an O vacancy in amorphous InGaZnO4 (cooled at 270 K/ps), 168-atom sample no. 4
functional: DD-PBE0 + transition-state theory with r2SCAN prefactors
remark: a learned potential made the glass; not checked against measurements; corrected for the glass's own relaxation
log10 of the effective defect diffusivity in cm²/s at 100 °C, Fermi level at the conduction band minimum, including trapping at charge 0: -26.1
log10 of the effective defect diffusivity in cm²/s at 200 °C, Fermi level at the conduction band minimum, including trapping at charge 0: -20.9
log10 of the effective defect diffusivity in cm²/s at 300 °C, Fermi level at the conduction band minimum, including trapping at charge 0: -17.6
log10 of the effective defect diffusivity in cm²/s at 400 °C, Fermi level at the conduction band minimum, including trapping at charge 0: -15.2